First-principles data

compound, space group, system, functional, phonon frequency at 50% of cumulative κ_lat (grain size 100 nm) [cm-1], phonon frequency at 90% of cumulative κ_lat (grain size 100 nm) [cm-1]
Ba6O18PtTi5, "P3m1, No. 156", calculated at 300 K, DFT (r2SCAN), 63, 212
olivine-type GeMg2Se4, -, calculated at 600 K, DFT (r2SCAN), 48, 100
EuO4Sb, "P21/c, No. 14", calculated at 300 K, DFT (r2SCAN), 76, 248
MgSiO3, Pbcn, at 600 K, DFT (r2SCAN), 138, 513
reedmergnerite (BNaO8Si3), -, calculated at 600 K, DFT (r2SCAN), 83, 600
B2Ho2Na2O10Te, "P21/c, No. 14", calculated at 600 K, DFT (r2SCAN), 62, 417
La3O24Y13, "C2, No. 5", calculated at 300 K, DFT (r2SCAN), 67, 161
vanadium(II) bromide, "P-3m1, No. 164", calculated at 300 K, r²SCAN+U+rVV10, 65, 109
Mg4VO5, I4/m, at 300 K, r²SCAN+U, 200, 357
La2LiO6Ta, "P21/c, No. 14", calculated at 300 K, DFT (r2SCAN), 55, 297
O8Pt3Sr2, "R-3m, No. 166", calculated at 600 K, DFT (r2SCAN), 76, 222
KNaNdTaO5, P4/nmm, at 300 K, DFT (r2SCAN), 55, 348
GeSbTe3, "R-3, No. 148", calculated at 300 K, r²SCAN+rVV10, 31, 77
Ba3MgO6Pt, "R-3c, No. 167", calculated at 600 K, DFT (r2SCAN), 66, 198
Cu2NiO4Sn, "P2/m, No. 10", calculated at 600 K, r²SCAN+U, 103, 242
FSe2, "P1, No. 1", calculated at 300 K, r²SCAN+rVV10, 32, 123
MnRh2Se4, "Fd-3m, No. 227", calculated at 600 K, DFT (r2SCAN), 59, 151
TiAs2O7, P21/c, at 300 K, DFT (r2SCAN), 73, 262
zirconium oxide phosphate, "Cmce, No. 64", calculated at 600 K, DFT (r2SCAN), 92, 365
alpha-triphosphorus pentanitride, "C2/c, No. 15", calculated at 300 K, DFT (r2SCAN), 191, 457
FeRuSnTi, "F-43m, No. 216", calculated at 300 K, DFT (r2SCAN), 111, 241
Au2SSe, "Cm, No. 8", calculated at 300 K, r²SCAN+rVV10, 51, 103
Fe2O7Pt2, "Fd-3m, No. 227", calculated at 300 K, r²SCAN+U, 77, 214
LaHfNbO6, P-31c, at 300 K, DFT (r2SCAN), 60, 235